First-principles data

ferroelectric orthorhombic HfO$_2$, aluminum–hydrogen complex (Al$_{Hf}$–H$_{i}$), charge +1, spin 1/2, about C1 symmetry, nucleus: Hf with 7 O at 2.05 to 2.26 Å, 2.13 Å from the atom with the most spin; PBEsol on HSE06 geometries (remark: a lower, rearranged state exists; the electron may be partly the host's own; the isotropic part lacks core polarization); isotropic ¹⁷⁷Hf hyperfine coupling a: -10.7 MHz; axial ¹⁷⁷Hf hyperfine coupling b (A∥ = a + 2b): -0.14 MHz